Simulation summary

W6Mo3Cr3C2N10 [#8] was studied in DFT-PBEsol, where its avg. distance from N to its 6 NNs equals 2.138 Å and its avg. distance from C to its 6 NNs equals 2.130 Å.
Within DFT (r2SCAN), Ca2ZrSnP2N2 [#10] is found to have an avg. distance from N to its 6 NNs of 2.639 Å and an avg. distance from P to its 6 NNs of 2.626 Å.
Sc6O3N2 [C2/m] was studied in DFT (r2SCAN), where its avg. distance from N to its 6 NNs equals 2.201 Å and its avg. distance from O to its 6 NNs equals 2.246 Å.
Within DFT (r2SCAN), W6Si3CN2 [#3] is found to have an avg. distance from N to its 6 NNs of 2.180 Å and an avg. distance from C to its 6 NNs of 2.173 Å.